| Formula | Space group | Case | Theory | DOS near EF (about ±0.4 eV) [states/eV per atom] |
|---|---|---|---|---|
| trigonal Mo₇CrN₈ | P3m1 | substitutional fluorine on the nitrogen site (F_N) (site 4 of 4), doped with 4.17% fluorine | DFT (r2SCAN) | 0.380 |
| tetragonal ordered Sr₀.₂₅Ca₀.₇₅Au | P4/mmm | neutral hydrogen at an interstitial site (Hᵢ), 32 atoms/cell | hybrid DFT (HSE06) | 0.503 |
| TiIr6Rh | Fm-3m | Au substituting for Rh, 1 in 4 | r2SCAN+rVV10 | 0.814 |
| Sr2Au2Sb | C2/m | neutral Sb vacancy, 30-atom cell | HSEsol | 0.332 |